Calculated properties

With HISS, we obtain for an interstitial O2 molecule in amorphous In-Ga-Zn oxide (In:Ga:Zn = 3:1:2) (remark: a learned potential made the glass; not checked against measurements, and a related check on crystals missed) a std. dev. over void-side sites of the effective correlation energy U of 0.63 eV.